In2GaO4 (Fd-3m) by r²SCAN -> energy width ΔE of the transparent range above the lowest plasmon resonance 0.19 eV, width of the energy window where the principal components of Re ε differ in sign 0.00 eV, C* (CIE L*C*h) 21, CIELAB L* 34, a* (+ red, − green) 12, b* 17